DFT results

At the PBEsol ΔSCF on r2SCAN+rVV10 geometries level, a Cr atom (in C4CrO4; bonded to 4 C, and to 3 Ir of the surface) of reacted Cr(CO)6 (split into C4CrO4 (on Ir), CO2 (with O from the slab, with no bond to the surface) and CO (on Ir)) on Ir(111)-(2×2) with 0.25 ML of O in fcc sites (surface coverage 0.98 nm⁻²) (remark: its lab check passed, but had no case like this; its calibration, in a metal, may not carry over; other products may be lower; less sure for a transition metal in a compound) shows a Cr 2p3/2 BE (vs. E_F, one-point calibration to experiment) of 574.07 eV.